| formula | system | method | remark | shortest distance from the molecule's Mo to the surface's W [Å] | shortest distance from the molecule's N to the surface's W [Å] | elongation of the molecule's most stretched Mo-N bond on adsorption [%] | net Bader charge of the adsorbed molecule [e] |
|---|---|---|---|---|---|---|---|
| W(110) (clean surface) | tetrakis(dimethylamido)molybdenum adsorbed, 1.13 nm² surface unit cell | r2SCAN+rVV10 | a lower, reacted state exists; the adsorbed molecule has a nearly broken bond | 2.62 | 2.16 | 22 | -1.05 |